First-principles data

| Crystal | Space group | Theory | Result |
|---|---|---|---|
| Nb6CoGa2 | No. 189 | r2SCAN meta-GGA | unscreened plasma energy of free electrons 3.38 eV; least unscreened plasma energy over polarisations 2.44 eV; lowest plasmon 19.53 eV; sunlight absorbed by an opaque piece 40 %; daylight through a 10 nm film 18 %; width of hyperbolic range 0.00 eV |
| SrMgAg4 | No. 216 | r2SCAN meta-GGA | unscreened plasma energy of free electrons 5.04 eV; lowest plasmon 9.39 eV; plasmonic quality −ε1/ε2 at 633 nm 1.5; sunlight absorbed by an opaque piece 25 %; daylight through a 10 nm film 43 %; mean interband ε2 from 800 to 2500 nm 32 |
| Sc4FeCo | No. 123 | r2SCAN meta-GGA | unscreened plasma energy of free electrons 3.45 eV; least unscreened plasma energy over polarisations 3.08 eV; lowest plasmon 12.78 eV; plasmonic quality −ε1/ε2 at 633 nm 0.20; sunlight absorbed by an opaque piece 48 %; daylight through a 10 nm film 32 % |
| CaAg2Sb2 | No. 63 | r2SCAN meta-GGA | unscreened plasma energy of free electrons 4.84 eV; least unscreened plasma energy over polarisations 1.86 eV; lowest plasmon 12.23 eV; plasmonic quality −ε1/ε2 at 633 nm 0.22; sunlight absorbed by an opaque piece 40 %; daylight through a 10 nm film 41 % |
| LaMgNi2Zn2 | No. 164 | r2SCAN meta-GGA | unscreened plasma energy of free electrons 4.20 eV; least unscreened plasma energy over polarisations 3.16 eV; lowest plasmon 12.48 eV; plasmonic quality −ε1/ε2 at 633 nm 0.56; sunlight absorbed by an opaque piece 35 %; daylight through a 10 nm film 29 % |
| YZn2Al | No. 63 | r2SCAN meta-GGA | unscreened plasma energy of free electrons 4.59 eV; least unscreened plasma energy over polarisations 4.46 eV; lowest plasmon 13.32 eV; plasmonic quality −ε1/ε2 at 633 nm 0.19; sunlight absorbed by an opaque piece 39 %; daylight through a 10 nm film 32 % |
| CaLa3Mg4 | No. 47 | r2SCAN meta-GGA | unscreened plasma energy of free electrons 2.38 eV; least unscreened plasma energy over polarisations 1.99 eV; lowest plasmon 10.33 eV; plasmonic quality −ε1/ε2 at 633 nm 0.43; sunlight absorbed by an opaque piece 38 %; daylight through a 10 nm film 30 % |
| Y3CBi | No. 65 | r2SCAN meta-GGA | unscreened plasma energy of free electrons 2.78 eV; least unscreened plasma energy over polarisations 2.28 eV; lowest plasmon 14.74 eV; sunlight absorbed by an opaque piece 57 %; daylight through a 10 nm film 37 %; width of hyperbolic range 0.00 eV |
| NiGa2 | No. 139 | r2SCAN meta-GGA | unscreened plasma energy of free electrons 6.71 eV; least unscreened plasma energy over polarisations 5.77 eV; lowest plasmon 14.82 eV; sunlight absorbed by an opaque piece 37 %; daylight through a 10 nm film 26 %; width of hyperbolic range 0.00 eV |
| D019 WCo3 | No. 194 | r2SCAN meta-GGA | unscreened plasma energy of free electrons 2.46 eV; lowest plasmon 10.83 eV; sunlight absorbed by an opaque piece 36 %; daylight through a 10 nm film 9 %; mean interband ε2 from 800 to 2500 nm 47 |
| Co2Ni2Ga | R-3m | r2SCAN meta-GGA | unscreened plasma energy of free electrons 3.51 eV; least unscreened plasma energy over polarisations 3.45 eV; lowest plasmon 15.53 eV; plasmonic quality −ε1/ε2 at 633 nm 0.39; sunlight absorbed by an opaque piece 37 %; daylight through a 10 nm film 24 % |
| RhSnSb | No. 14 | r2SCAN meta-GGA | unscreened plasma energy of free electrons 3.09 eV; least unscreened plasma energy over polarisations 2.72 eV; lowest plasmon 16.07 eV; sunlight absorbed by an opaque piece 51 %; daylight through a 10 nm film 19 %; width of hyperbolic range 0.00 eV |